First-principles data

Compound & Case & Method & Remark & Shortest O-Hf bond length between adsorbate and surface [Å] & Shortest H-bond length, O-H···O, measured from the adsorbate's H to the acceptor O [Å] & Largest O-H bond length change upon adsorption [Å] & Largest P-O bond length change upon adsorption [Å] & Largest C-C bond length change upon adsorption [Å] \\
\hline
BuPO3H2 adsorbed on hydroxylated monoclinic HfO2(-111), with 2.3 terminal OH and 2.3 bridging OH per nm² & non-dissociative adsorption, θ = 0.76 nm⁻² & r2SCAN+rVV10 & at best metastable, as a reacted form is lower in r2SCAN+rVV10 & 2.11 & 1.42 & 0.093 & -0.058 & 0.012 \\